DFT results

- low-cristobalite SiO₂(101) (single-silanol coverage: 4.9 nm⁻²), band of the O-H stretch of weakly hydrogen-bonded OH bonded to Si (the lower in wavenumber of 2 such; one mode per cell) at the reacting site before the step O-H* + RuCp2 → O-Ru(C5H5)* + CpH, cell area 1.6 nm²: PBEsol (remark: not checked against measurements; rough, from few k-points) integrated IR absorption intensity per cell, summed over both in-plane polarisations 540 km/mol